DFT results

Q: What does r²SCAN give for Lu4Te3S2O2 (space group C2, no. 5) (remark: doubtful: the cell and its end members may not have kept one structure)?
A: The Lu4Te3S4–Lu4Te3O4 mixing energy (C2/m endmembers as reference) is 125.4 meV/atom.